| Compound | Symmetry | Theory | Remark | K/μ | Longitudinal sound velocity [km/s] | Speed of sound (transverse waves) [km/s] | Average elastic wave velocity vm [km/s] | θD [K] | κph,min [W/(m·K)] |
|---|---|---|---|---|---|---|---|---|---|
| MnFe3Pd12 | P4/mmm | DFT-r2SCAN | metallic, and in good metals electrons carry most of the heat | 2.61 | 5.04 | 2.54 | 2.84 | 347 | 0.95 |
| SrTi2As2O | P4/mmm | DFT-r2SCAN | metallic, and in good metals electrons carry most of the heat | 2.75 | 4.81 | 2.38 | 2.67 | 297 | 0.74 |